Computed values

Task: estimate the LAK on r²SCAN geometries result for an O atom (bonded to 2 Ga and 1 Zn; 2.95 Å from the defect) at an O vacancy holding two H (charge 0; as two H on metals; the missing O was bonded to 1 Ga and 2 Zn; nearest metals Zn at 1.7 Å, Ga at 2.2 Å, Zn at 2.6 Å, Zn at 3.3 Å and Ga at 3.7 Å) in reduced-density amorphous InGaZnO₄ (ρ = 5.53 g cm⁻³) (remark: such values missed their lab check; a learned potential made the glass; includes a lasting rearrangement of the glass).
Answer: oxygen-17 quadrupolar coupling C_Q 5.21 MHz